rev-vdW-DF2 predicts that CHNH_ads on platinum (111) has a shortest C-Pt distance (adsorbate C, surface Pt) of 1.96 Å, a shortest N-Pt distance (adsorbate N, surface Pt) of 2.04 Å, an intra-adsorbate C–H bond length of 1.10 Å, an intra-adsorbate C–N bond length of 1.29 Å and an intra-adsorbate N–H bond length of 1.02 Å.